With PBEsol, we obtain for the (11-20) surface of rhombohedral CaPtAl2 intermetallic (R3m) (film thickness 6.5 Å) a surface energy of 1.25 J/m2.
Calculations on the (100) surface of tetragonal LuPb2 intermetallic (I4/mmm) (film thickness 7.7 Å) with r2SCAN yield a density of states within about 0.2 eV of the Fermi level of 0.926 states/eV per atom.
With mTASK, we obtain for an orthorhombic barium palladium sulfide BaPdS2(110) slab (Cmcm) (film thickness 11.3 Å) a calculated smallest direct gap of 0.921 eV.
With SOGGA11-X, we obtain for substitutional Ba on the Y site (Ba_Y) in M-YTaO4 (C2/c) (substituted fraction x = 1/4) a calculated gap between filled and empty levels of 3.760 eV, a net spin moment of the cell of 1 μB and a largest spin moment on one atom of 0.460 μB.